Calculated properties

reaction Ta((CH3)3CN)(N(CH3)2)3(NH2)* → Ta((CH3)3CN)(HN(CH3)2)(N(CH3)2)2(NH)* on N-terminated ε-TaN(10-11) by rev-vdW-DF2 (remark: this method missed its lab check) -> E_TS − E_IS, with the adsorbed reactant as initial state 1.28 eV
cyclo[CCHCHCHCHCH]* → cyclo[CCCHCHCHCH]* + H* on Ir(211) by r2SCAN+rVV10//rev-vdW-DF2 (remark: the same calculation in rev-vdW-DF2 missed its lab check) -> E_TS − E_IS, with the adsorbed reactant as initial state 1.05 eV
C2H4(a) → 2 CH2(a) over Ru(0001) by optB88-vdW//rev-vdW-DF2 (remark: the same calculation in rev-vdW-DF2 missed its lab check) -> E_TS − E_IS, with the adsorbed reactant as initial state 1.02 eV, E_TS − E(gas-phase reactant) -0.26 eV
Al(CH3)2Cl* → Al(CH3)Cl* + CH3* on Mo(111) by optB88-vdW//rev-vdW-DF2 (remark: the same calculation in rev-vdW-DF2 missed its lab check) -> E_TS − E_IS, with the adsorbed reactant as initial state 0.52 eV, E_TS − E(gas-phase reactant) -2.62 eV